Computed values

Cd4Hg2Se5Te (P3m1), neutral H interstitial, 48-atom cell / DFT (r2SCAN) / greatest distance moved by any host atom: 1.126 angstrom
La3Zn2Sn2 (Immm), neutral Sn interstitial, 35-atom cell / optB88-vdW (remark: doubtful: a label or description may not fit the structure that was computed) / density of states within about 0.4 eV of the Fermi energy: 0.758 states/eV per atom
V$_{4}$SiSe$_{8}$ (F$\bar{4}$3m), (001) face, 10.0 Å slab / DFT (PBEsol) / WF: 4.68 eV
Zn$_{2}$Ni$_{3}$La (Cmcm), (110) face, 18.4 Å slab / vdW-DF3-opt2 (remark: doubtful: it includes the strain energy of another functional's geometry) / specific surface energy: 1.45 J/m2
PtRuW$_{2}$ (I4/mmm), (100) face, 7.8 Å slab / rev-vdW-DF2 / WF: 5.02 eV
Cs2PbCl2Br2 (I4/mmm), (100) surface, 5.6 Å film / DFT (r2SCAN) / EA: 1.77 eV
HfSn2S6 (C2/m) / PET-MAD-S 1.6+D3(BJ) (machine-learned potential) / formation energy: -1.01 eV atom⁻¹
tetragonal barium titanate (P4mm), substitutional rubidium impurity at the barium site, 1 out of 8 / DFT (r2SCAN) / unit-cell edge length a: 3.964 angstrom / average distance from the dopant site to its 12 nearest neighbors: 2.893 angstrom / relative change in mean atomic volume: 1.023 %
AlZnCa (Imm2), (100) face, 4.5 Å slab / DFT (r2SCAN) / nearest-neighbor distance averaged over all atoms: 2.735 angstrom / extent of the slab's atomic coordinates along the surface normal: 2.549 angstrom / smallest interatomic separation: 2.540 angstrom
PdPtNi2Ge2 (P21/m) / DFT (r2SCAN) / average volume per atom: 13.5 A^3/atom
Ti4MoN4 (I4/m), (101) surface, 10.7 Å film / DFT (r2SCAN) / specific surface energy: 2.68 J/m2
Sn$_{3}$As$_{2}$Se$_{6}$ (P$\bar{3}$), substitutional lead impurity at the tin site (6-fold site), 1 out of 9 / DFT (r2SCAN) / substitution energy: -0.59 eV
thortveitite-type In2Ge2O7 (C2/m), C substituting for O (site 2 of 3), 7.14% C / BEEF-vdW / net spin magnetisation per cell: 2 Bohr magnetons / maximum site-projected spin moment: 0.790 Bohr magnetons
Pd8Te, (110) film, about 12 Å thick, with Cu for the outermost Pd / DFT (PBEsol) / density of states within about 0.2 eV of the Fermi energy: 0.513 states/eV per atom
ZrTi4Ir (C2/m), (010) surface, 4.5 Å film / hybrid DFT (HSE06) / WF: 4.16 eV
ZnCd$_{6}$S$_{2}$Se$_{5}$ (R3m), neutral zinc antisite on the cadmium site (site 1 of 6), 42-atom host supercell / DFT (r2SCAN) / mean outward displacement of first-shell atoms from the defect site: -0.161 angstrom / greatest distance moved by any host atom: 0.197 angstrom